Simulation summary

compound  space group  system  functional  result
In2Ge2O7  Fd-3m  In vacancy  r2SCAN with HSE06 band edges  zero-phonon line energy E_ZPL for capture of an electron by the defect with charge -2 1.59 eV; dFC (electron capture, initial charge state -2) 1.23 eV; average phonon energy for electron capture in charge state -2 59 meV; lower limit on the Huang–Rhys factor for electron capture by a center of charge -2 21.0; classical ΔEb for nonradiative electron capture at charge -2 0.03 eV
InCdPSe  #160  -  r2SCAN+rVV10 with HSE06 band edges  Fermi-level limit for hole doping measured upward from the top of the valence band 0.51 eV; n-type Fermi-level limit below the conduction band edge -0.47 eV
CuZn3InS5  P1  Nd on In's site, site 1a at 1.0 0.6 0.2, in the growth that favours it most  r2SCAN with HSE06 band edges  formation energy E_f of the defect with charge 0 for a Fermi level at the top of the valence band 1.20 eV; formation energy E_f of the defect with charge -1 for a Fermi level at the top of the valence band 3.94 eV; formation energy E_f of the defect with charge -2 for a Fermi level at the top of the valence band 6.36 eV
titanium iron ruthenium silicide TiFeRuSi  #216  B dopant on a Si site (BSi)  DD-RSH-CAM  E(1-/0) - E_VBM 0.00 eV; E_CBM - E(1-/0) 1.25 eV